Simulation summary

## TiMo2SSe5 (space group P3m1, No. 156)
SCAN+rVV10 results
remark: doubtful: it includes the strain energy of another functional's geometry
ΔH_f: -0.73 eV atom⁻¹

## Mg2CuAl (space group P63/mmc)
GGA-PBEsol results
ΔH_f: -0.08 eV atom⁻¹

## In2Al5As4Sb3 (space group R3m, No. 160)
PET-OMat-S (machine-learned potential) results
ΔH_f: -0.25 eV atom⁻¹

## HfZrCo2B6 (space group C2/m, No. 12)
r2SCAN+rVV10 results
remark: doubtful: it includes the strain energy of another functional's geometry
ΔH_f: -0.67 eV atom⁻¹

## TiMnFe2 (space group P4/mmm, No. 123)
RPA@PBEsol results
remark: doubtful: it includes the strain energy of another functional's geometry
ΔH_f: -0.06 eV atom⁻¹

## IrNiGe2Si2 (space group R-3m, No. 166)
MACE-MPA-0 (machine-learned potential) results
ΔH_f: -0.26 eV atom⁻¹

## ZnMn4Se2Te3 (space group I-4m2, No. 119)
GGA-PBEsol results
ΔH_f: -0.09 eV atom⁻¹

## Hf4SnSe6Te4 (space group P3m1)
HSE results
remark: doubtful: it includes the strain energy of another functional's geometry
ΔH_f: -1.10 eV atom⁻¹